Simulation summary

We ran r²SCAN+rVV10 on La in place of Hf paired with a vacancy of O at the 180° domain wall on (100) in polar orthorhombic (Pca21) Hf0.5Zr0.5O2 (with the tetragonal pattern kept and the polar layers in register, cations ordered in planes that alternate along c, charge +1, defect at (0, 0, 0) and (0.25, -0.25, 0.25) of the non-polar parent's cell, 3-fold O site, one defect per 51 Å² of wall, wall moving with oxygen staying in its cation tetrahedron) (remark: not checked against measurements; depends on the cell's width) and found that its clean-wall barrier for an equal wall area is 0.281 eV.
When Sr in place of Hf at the 180° domain wall on (010) in polar orthorhombic (Pca21) HfO2 (with the tetragonal pattern reversed and the polar layers in register, which is locally Pbca, charge -2, defect at (0, 0, 0) of the non-polar parent's cell, one defect per 53 Å² of wall, wall moving with oxygen crossing the cation plane) is calculated with r²SCAN on r²SCAN+rVV10 geometries (remark: not checked against measurements), the clean-wall barrier for an equal wall area is 0.856 eV.